First-principles data

O₄SeZn [I4₁/a, #88], uniaxial strain ∥ [100]: -0.75%; r²SCAN+D3(BJ) (remark: doubtful: two programs disagree under rev-vdW-DF2); c-axis length: 13.76 Å
BaNb₄O₁₂Sr [P2/m, #10]; r²SCAN; computed minimum direct band gap: 3.569 eV [measured: Ba0.5Sr0.5Nb2O6 (alloy, P4bm): smallest direct gap 4.4 eV (photoelectrolysis quantum efficiency)]
GaMn₂Ta [Fm-3m, #225]; GGA-PBEsol; formation energy: -0.24 eV atom⁻¹
MoNb₂O₆ [P-31m, #162]; DFT-LDA (remark: doubtful: it includes the strain energy of another functional's geometry); formation energy: -2.62 eV atom⁻¹
TiCu5 [F-43m]; DFT-LDA; DOS near EF (about ±0.2 eV): 0.708 states/eV per atom
Fe₅InMn₂ [I4/mmm, #139], same cell size and shape as Mn₂Fe₅Al; optB88-vdW; net magnetization: 1.17 μB/atom
Co₂Pt [P-3m1, #164], (0001) plane strained biaxially by +2%; GGA-PBEsol; lattice parameter along the a axis: 2.667 Å; c-axis length: 6.140 Å; density: 13.74 g/cc; average nearest-neighbor distance: 2.480 Å; shortest Co–neighbor distance in the first coordination shell: 2.398 Å; longest Co bond length in the first coordination shell: 2.667 Å
Zr2CoGe [P21/m], +1% biaxial strain in the (010) plane; vdW-DF3-opt2; volume: 17.6 Å^3/atom
C2H8CaN2O4Te2 [P21/c], at 8 GPa; r²SCAN+rVV10; computed bandgap energy: 3.12 eV
ZrPt6Cu [P4/mmm]; DFT-LDA; R(589 nm): 63.13 %; RI at 589 nm: 4.599; extinction coefficient at 589 nm: 4.306; RI at 193 nm: 1.395; extinction coefficient at 193 nm: 1.856
Cu₂Ga₂Sn [P-3m1, #164]; DFT-LDA; DOS near EF (about ±0.2 eV): 0.332 states/eV per atom
Au₂HfTi [C2/m, #12], +3.6% strain along the [100] axis, no transverse cell relaxation; GGA-PBEsol (remark: doubtful: it relaxed to a cell whose proportions differ from the given one's by over 8%); computed bandgap energy: 0.00 eV